Simulation summary

1. 4H-carborundum (space group P6₃mc, No. 186), Ga on the C site, polytype 4H, hexagonal C lattice position, uncharged, paramagnetic with 1 unpaired e⁻: HSE06 (remark: rough, as its electronic state depends on the k-points; one k-point may split these falsely by several percent) on-site force constant of Ga along the softest direction 16.3 eV/Å², on-site IFC of Ga (intermediate axis) 22.7 eV/Å², on-site force constant of Ga along the stiffest direction 24.8 eV/Å²
2. Ge,Ce-codoped polar orthorhombic Hf₀.₅Zr₀.₅O₂ (Pca2₁) with 6.25% Ge and 6.25% Ce on the cation sites, at zero stress, single quasirandom Hf₁₄Zr₁₄Ge₂Ce₂O₆₄ supercell without domain walls, tensor axes: 1 long axis, 3 along P (P = 0 in fluorite): r2SCAN+rVV10 clamped-ion piezoelectric constant e33 0.57 C/m2, internal-strain part of the piezoelectric stress constant e33 -2.51 C/m2, elastic stiffness coefficient C33, clamped-ion contribution 437 GPa
3. TaB₂ (tantalum diboride) (space group P6/mmm, No. 191), Na diffusing by the vacancy mechanism, substitutional on the Ta site, paired with V_Ta: PBEsol on r2SCAN geometries (remark: not checked against measurements; a structure wasn't relaxed in its final electronic state) solute–vacancy binding energy (positive = attractive) -0.01 eV
4. Sr single atom on a free-standing 1H-WS₂ monolayer with a single O-for-S substitution in the top S layer, at the transition state for crossing the sheet: r2SCAN+rVV10 nearest-neighbor Sr–W distance 2.75 Å, sheet deformation energy 10.78 eV